| crystal | space group | system | functional | remark | substitution energy [eV] |
|---|---|---|---|---|---|
| WP2 | Cmc21 | Ge substituting for P (4-fold site), 1 in 24 | r2SCAN+SOC | doubtful: it includes the strain energy of another functional's geometry | 1.05 |
| In<sub>5</sub>AlP<sub>4</sub>As<sub>2</sub> | Cm | Ge substituting for P (Ge<sub>P</sub>) (site 2 of 3), 1 of 12 replaced | r2SCAN | doubtful | 1.75 |
| ordered Bi<sub>2</sub>Te<sub>0.25</sub>Se<sub>0.75</sub> | P3m1 | Sb substituting for Bi (Sb<sub>Bi</sub>) (site 6 of 8), 1 of 32 replaced | PBE+D3(BJ) | - | -0.04 |
| ordered Sn<sub>0.125</sub>Si<sub>0.375</sub>Ge<sub>0.5</sub> | Pmm2 | C substituting for Ge (C<sub>Ge</sub>) (next to 2 Si and 2 Sn), 1 of 16 replaced | PBEsol | - | 1.45 |
| CoCuGa3 | P3m1 | Ir substituting for Co, 1 in 6 | LDA | doubtful: it includes the strain energy of another functional's geometry | -0.11 |
| CrSiTe<sub>3</sub> | - | Ag substituting for Cr (Ag<sub>Cr</sub>) in a sheet, 1 of 6 replaced | MACE-MPA-0 (machine-learned potential) | - | 0.74 |
| ordered GaSe<sub>0.625</sub>S<sub>0.375</sub> | P3m1 | Zn substituting for Ga (Zn<sub>Ga</sub>) (site 7 of 8), 1 of 24 replaced | LDA | doubtful: it includes the strain energy of another functional's geometry | 0.91 |
| ordered Mg<sub>0.375</sub>Zn<sub>0.625</sub>O | Cm | Ga substituting for Zn (Ga<sub>Zn</sub>) (site 2 of 4), 1 of 10 replaced | r2SCAN | - | 0.32 |
| RuPdSi4 | R-3m | Ge substituting for Si (10-fold site), 1 in 16 | r2SCAN | doubtful: it includes the strain energy of another functional's geometry | 0.45 |
| roquesite (CuInS<sub>2</sub>) | - | Ag substituting for Cu (Ag<sub>Cu</sub>), 1 of 8 replaced | PBE | - | 0.33 |
| CdZnTe2 | R3m | Sb substituting for Zn, 1 in 7 | PBE | doubtful | 2.19 |
| α-CaF<sub>2</sub> | - | O substituting for F (O<sub>F</sub>), 1 of 16 replaced | LDA | doubtful: it includes the strain energy of another functional's geometry | 4.59 |